DFT results

compound & symmetry & system & method & remark & result \\
\hline
HfVAu4 & P4/mmm & - & r²SCAN & - & total magnetic moment per atom 0.36 μB per atom \\
Nb8Ni3Pt & I4mm, No. 107 & - & HISS & - & atomic volume 15.8 Å^3/atom \\
InAl4PAs4 & Cm & Si substituting for P, 1 in 5 & GGA-PBEsol & - & substitution energy 2.15 eV \\
BaLaZn2Si2 & P-3m1 & - & MACE-MPA-0 (machine-learned potential) & - & min. optical phonon freq. at Γ (imag. as negative) 71.31 1/cm \\
C15 NbCo2 & Fd-3m & Rh substituting for Nb, 1 in 8 & GGA-PBEsol & - & substitution energy -0.16 eV \\
GdTiO3(001) surface & Pnma, No. 62 & 10.7 Å film & GGA-PBEsol & - & work function Φ 2.96 eV \\
Cr2RhN & P-6m2, No. 187 & neutral chromium monovacancy, 36-atom cell & r²SCAN & - & avg. 1NN radial relaxation around the defect (+ outward, − inward) 0.029 Å; max. displacement of host atoms 0.139 Å \\
Pb6Se5Te(010) surface & C2/m, No. 12 & 19.6 Å film & revTPSS & - & valence band maximum below the vacuum level 4.49 eV \\
Sc2O2ClBr & Pmm2, No. 25 & two-dimensional (2D) nanosheet, 3 layers & HSE06+D3 & - & calculated Eg^dir 4.825 eV \\
RuO3 & P6322 & (11-20) surface, 11.8 Å film & HSE12 & - & calculated bandgap 0.00 eV \\
K3NbO2Se2 & Fmm2, No. 42 & - & GGA-PBEsol & - & formation enthalpy -1.69 eV per atom \\
CrPO5 & Cc, No. 9 & tungsten substituting for chromium, 1 in 4 & mBEEF & doubtful & calculated largest eigenvalue gap in the neighborhood of the Fermi level 0.655 eV \\